{"compound": "diffusion of the Si self-interstitial along the coincidence interface of tetragonal MoSi2(110) with Ti-terminated TiN(111)", "system": "domain-matched at 4:9 surface unit cells, 0.1° twist, TiN carrying strains of 0.9% and 0.6%", "method": "DFT (r2SCAN)", "remark": "this method missed its lab check; an idealized interface", "defect formation energy at the boundary minus that of the same defect in bulk MoSi2 [eV]": -1.71}